Simulation summary

Calculations on FeZr2S4 (Cm) (at 600 K) with r²SCAN yield a lattice thermal conductivity of 5.3 W/mK, an isotope-pure lattice thermal conductivity (LTC) of 5.3 W/mK, a lattice contribution to the thermal conductivity with 100 nm grains of 3.4 W/mK, a thermal diffusivity of the lattice of 2.6 mm²/s, a ρc_v of 2.02 MJ/(m³ K) and a heat-capacity-weighted anharmonic linewidth (% of frequency) of 2.3.
Calculations on Co2Al5 (P63/mmc) (at 300 K) with r²SCAN (remark: metallic, and in good metals electrons carry most of the heat; the lattice part leaves out scattering by electrons, so may be too high) yield a lattice thermal conductivity of 7.6 W/mK, an isotope-pure lattice thermal conductivity (LTC) of 7.6 W/mK, a lattice contribution to the thermal conductivity with 100 nm grains of 5.4 W/mK, a thermal diffusivity of the lattice of 2.8 mm²/s, a ρc_v of 2.66 MJ/(m³ K) and a heat-capacity-weighted anharmonic linewidth (% of frequency) of 0.85.
Calculations on BaTiN₂ (P4/nmm) (absolute temperature 300 K) with r²SCAN yield a lattice thermal conductivity of 9.4 W/mK, an isotope-pure lattice thermal conductivity (LTC) of 9.4 W/mK, a lattice contribution to the thermal conductivity with 100 nm grains of 6.0 W/mK, a thermal diffusivity of the lattice of 4.5 mm²/s, a ρc_v of 2.06 MJ/(m³ K) and a heat-capacity-weighted anharmonic linewidth (% of frequency) of 1.7.
Calculations on Sr₂CaTe₃ (Immm) (absolute temperature 600 K) with r²SCAN+rVV10 yield a lattice thermal conductivity of 3.3 W/mK, an isotope-pure lattice thermal conductivity (LTC) of 3.3 W/mK, a lattice contribution to the thermal conductivity with 100 nm grains of 2.4 W/mK, a thermal diffusivity of the lattice of 2.8 mm²/s, a ρc_v of 1.16 MJ/(m³ K) and a heat-capacity-weighted anharmonic linewidth (% of frequency) of 3.0.
Calculations on Fe₂TeO₆ (P4₂/mnm) (absolute temperature 600 K) with r²SCAN+U yield a lattice thermal conductivity of 8.5 W/mK, an isotope-pure lattice thermal conductivity (LTC) of 8.5 W/mK, a lattice contribution to the thermal conductivity with 100 nm grains of 6.1 W/mK, a thermal diffusivity of the lattice of 2.4 mm²/s, a ρc_v of 3.51 MJ/(m³ K) and a heat-capacity-weighted anharmonic linewidth (% of frequency) of 2.9.
With r²SCAN, we obtain for Cu₂Si₂AsP₃ (C2) (absolute temperature 300 K) (remark: metallic, and in good metals electrons carry most of the heat; the lattice part leaves out scattering by electrons, so may be too high) a κL,a of 12 W/mK, a phonon thermal conductivity along b of 8.2 W/mK and a lattice thermal conductivity along [001] of 12 W/mK.
With r²SCAN, we obtain for chalcopyrite CuGaSe₂ (absolute temperature 600 K) a κL,a of 3.5 W/mK, a phonon thermal conductivity along b of 3.5 W/mK and a lattice thermal conductivity along [001] of 3.8 W/mK.
Calculations on hollandite-type MnO₂ (absolute temperature 300 K) with r²SCAN+U yield a κL,a of 36 W/mK, a phonon thermal conductivity along b of 36 W/mK and a lattice thermal conductivity along [001] of 110 W/mK. In experiments on it, the thermal conductivity is 0.65 W/(m K) (α, 300 K, n-type, hydrothermally synthesized sample).
With r²SCAN, we obtain for monoclinic double perovskite Sr₂InNbO₆ (absolute temperature 600 K) a lattice thermal conductivity of 2.1 W/mK, an isotope-pure lattice thermal conductivity (LTC) of 2.1 W/mK, a lattice contribution to the thermal conductivity with 100 nm grains of 1.9 W/mK, a thermal diffusivity of the lattice of 0.72 mm²/s, a ρc_v of 2.91 MJ/(m³ K) and a heat-capacity-weighted anharmonic linewidth (% of frequency) of 7.1.
With r²SCAN, we obtain for ErOF (R-3m) (at 600 K) a lattice thermal conductivity of 3.3 W/mK, an isotope-pure lattice thermal conductivity (LTC) of 3.3 W/mK, a lattice contribution to the thermal conductivity with 100 nm grains of 2.8 W/mK, a thermal diffusivity of the lattice of 1.1 mm²/s, a ρc_v of 3.13 MJ/(m³ K) and a heat-capacity-weighted anharmonic linewidth (% of frequency) of 6.5.
Calculations on Ca₃Al₃N₅ (P-1) (absolute temperature 300 K) with r²SCAN yield a lattice thermal conductivity of 5.3 W/mK, an isotope-pure lattice thermal conductivity (LTC) of 5.3 W/mK, a lattice contribution to the thermal conductivity with 100 nm grains of 3.6 W/mK, a thermal diffusivity of the lattice of 2.4 mm²/s, a ρc_v of 2.26 MJ/(m³ K) and a heat-capacity-weighted anharmonic linewidth (% of frequency) of 1.6.
Calculations on SrCaSn₂O₆ (Pmn2₁) (absolute temperature 600 K) with r²SCAN yield a lattice thermal conductivity of 2.6 W/mK, an isotope-pure lattice thermal conductivity (LTC) of 2.6 W/mK, a lattice contribution to the thermal conductivity with 100 nm grains of 2.2 W/mK, a thermal diffusivity of the lattice of 0.87 mm²/s, a ρc_v of 3.03 MJ/(m³ K) and a heat-capacity-weighted anharmonic linewidth (% of frequency) of 5.9.
With r²SCAN+rVV10, we obtain for Y₂Te₃ (C2/m) (absolute temperature 600 K) a lattice thermal conductivity of 1.6 W/mK, an isotope-pure lattice thermal conductivity (LTC) of 1.6 W/mK, a lattice contribution to the thermal conductivity with 100 nm grains of 1.2 W/mK, a thermal diffusivity of the lattice of 1.4 mm²/s, a ρc_v of 1.19 MJ/(m³ K) and a heat-capacity-weighted anharmonic linewidth (% of frequency) of 2.4.
Calculations on Mn₂NbO₃(PO₄) (Cm) (absolute temperature 300 K) with r²SCAN+U yield a lattice thermal conductivity of 2.5 W/mK, an isotope-pure lattice thermal conductivity (LTC) of 2.5 W/mK, a lattice contribution to the thermal conductivity with 100 nm grains of 2.0 W/mK, a thermal diffusivity of the lattice of 1.1 mm²/s, a ρc_v of 2.33 MJ/(m³ K) and a heat-capacity-weighted anharmonic linewidth (% of frequency) of 3.8.
With r²SCAN+rVV10, we obtain for SnTeSe₄ (P2/m) (absolute temperature 600 K) a κL,a of 2.4 W/mK, a phonon thermal conductivity along b of 2.8 W/mK and a lattice thermal conductivity along [001] of 0.78 W/mK.
Calculations on VO(SeO₃) (P2₁/c) (absolute temperature 300 K) with r²SCAN+U yield a κL,a of 2.0 W/mK, a phonon thermal conductivity along b of 4.0 W/mK and a lattice thermal conductivity along [001] of 4.9 W/mK.
Calculations on CrSb2S6 (C2/m) (at 600 K) with r²SCAN+rVV10 (remark: metallic, and in good metals electrons carry most of the heat; the lattice part leaves out scattering by electrons, so may be too high) yield a κL,a of 2.4 W/mK, a phonon thermal conductivity along b of 5.0 W/mK and a lattice thermal conductivity along [001] of 1.9 W/mK.
With r²SCAN, we obtain for CaZr(AsO₄)₂ (I-4m2) (absolute temperature 600 K) a κL,a of 3.8 W/mK, a phonon thermal conductivity along b of 3.8 W/mK and a lattice thermal conductivity along [001] of 5.7 W/mK.
Calculations on Ta₂Te₃ (C2/m) (absolute temperature 600 K) with r²SCAN+rVV10 (remark: metallic, and in good metals electrons carry most of the heat; by r2SCAN, their part is 3.4 W/(m K) at 300 K; the lattice part leaves out scattering by electrons, so may be too high) yield a κL,a of 0.46 W/mK, a phonon thermal conductivity along b of 4.0 W/mK and a lattice thermal conductivity along [001] of 2.0 W/mK.
With r²SCAN, we obtain for Y₂Te₄O₁₁ (C2/c) (absolute temperature 300 K) a lattice thermal conductivity of 2.6 W/mK, an isotope-pure lattice thermal conductivity (LTC) of 2.6 W/mK, a lattice contribution to the thermal conductivity with 100 nm grains of 1.9 W/mK, a thermal diffusivity of the lattice of 1.1 mm²/s, a ρc_v of 2.25 MJ/(m³ K) and a heat-capacity-weighted anharmonic linewidth (% of frequency) of 2.4.
Calculations on SrCu₂O₃ (Cmmm) (absolute temperature 300 K) with r²SCAN yield a κL,a of 12 W/mK, a phonon thermal conductivity along b of 8.4 W/mK and a lattice thermal conductivity along [001] of 4.2 W/mK.
With r²SCAN+U, we obtain for ZrVSi₂O₇ (C2) (absolute temperature 600 K) a κL,a of 3.8 W/mK, a phonon thermal conductivity along b of 3.4 W/mK and a lattice thermal conductivity along [001] of 3.6 W/mK.
Calculations on SbTe (P-3m1) (absolute temperature 300 K) with r²SCAN+rVV10 (remark: metallic, and in good metals electrons carry most of the heat; the lattice part leaves out scattering by electrons, so may be too high) yield a lattice thermal conductivity of 1.4 W/mK, an isotope-pure lattice thermal conductivity (LTC) of 1.4 W/mK, a lattice contribution to the thermal conductivity with 100 nm grains of 1.2 W/mK, a thermal diffusivity of the lattice of 1.1 mm²/s, a ρc_v of 1.26 MJ/(m³ K) and a heat-capacity-weighted anharmonic linewidth (% of frequency) of 2.9.
Calculations on Cr₅Ge₃ (I4/mcm) (absolute temperature 600 K) with r²SCAN (remark: metallic, and in good metals electrons carry most of the heat; the lattice part leaves out scattering by electrons, so may be too high) yield a lattice thermal conductivity of 1.5 W/mK, an isotope-pure lattice thermal conductivity (LTC) of 1.5 W/mK, a lattice contribution to the thermal conductivity with 100 nm grains of 1.4 W/mK, a thermal diffusivity of the lattice of 0.55 mm²/s, a ρc_v of 2.77 MJ/(m³ K) and a heat-capacity-weighted anharmonic linewidth (% of frequency) of 6.1.
Calculations on GaTeS3 (P21/c) (at 300 K) with r²SCAN+rVV10 yield a lattice thermal conductivity of 0.92 W/mK, an isotope-pure lattice thermal conductivity (LTC) of 0.93 W/mK, a lattice contribution to the thermal conductivity with 100 nm grains of 0.78 W/mK, a thermal diffusivity of the lattice of 0.61 mm²/s, a ρc_v of 1.50 MJ/(m³ K) and a heat-capacity-weighted anharmonic linewidth (% of frequency) of 2.2.
With r²SCAN, we obtain for KYO2 (R-3m) (at 600 K) a κL,a of 5.0 W/mK, a phonon thermal conductivity along b of 5.0 W/mK and a lattice thermal conductivity along [001] of 2.3 W/mK.
Calculations on Zn₂GeSiP₄ (I-4) (absolute temperature 600 K) with r²SCAN yield a κL,a of 14 W/mK, a phonon thermal conductivity along b of 14 W/mK and a lattice thermal conductivity along [001] of 13 W/mK.
With r²SCAN, we obtain for MgSiP₂ (Pna2₁) (absolute temperature 600 K) a lattice thermal conductivity of 9.8 W/mK, an isotope-pure lattice thermal conductivity (LTC) of 9.9 W/mK, a lattice contribution to the thermal conductivity with 100 nm grains of 5.4 W/mK, a thermal diffusivity of the lattice of 5.2 mm²/s, a ρc_v of 1.88 MJ/(m³ K) and a heat-capacity-weighted anharmonic linewidth (% of frequency) of 1.5.
With r²SCAN, we obtain for LiInSi2O6 (C2/c) (at 600 K) a lattice thermal conductivity of 4.0 W/mK, an isotope-pure lattice thermal conductivity (LTC) of 4.0 W/mK, a lattice contribution to the thermal conductivity with 100 nm grains of 3.3 W/mK, a thermal diffusivity of the lattice of 1.2 mm²/s, a ρc_v of 3.21 MJ/(m³ K) and a heat-capacity-weighted anharmonic linewidth (% of frequency) of 4.3.
With r²SCAN, we obtain for Sr₃AlN₃ (P6₃/m) (absolute temperature 300 K) a lattice thermal conductivity of 5.1 W/mK, an isotope-pure lattice thermal conductivity (LTC) of 5.1 W/mK, a lattice contribution to the thermal conductivity with 100 nm grains of 3.1 W/mK, a thermal diffusivity of the lattice of 2.8 mm²/s, a ρc_v of 1.79 MJ/(m³ K) and a heat-capacity-weighted anharmonic linewidth (% of frequency) of 2.0.
With r²SCAN, we obtain for ZnAlON (Pmc2₁) (absolute temperature 300 K) a κL,a of 29 W/mK, a phonon thermal conductivity along b of 22 W/mK and a lattice thermal conductivity along [001] of 26 W/mK.
With r²SCAN, we obtain for SrAs₂O₆ (P-31m) (absolute temperature 300 K) a κL,a of 16 W/mK, a phonon thermal conductivity along b of 16 W/mK and a lattice thermal conductivity along [001] of 6.8 W/mK.